Calculations on Ga2MgGeN4 (I-42m) (in the MgAl2GeN4 lattice) with LDA yield a calculated electronic band gap of 2.5 eV.
Calculations on Co3Ru3MoTi (P4mm) with HSEsol+SOC yield a calculated electronic band gap of 0.0 eV.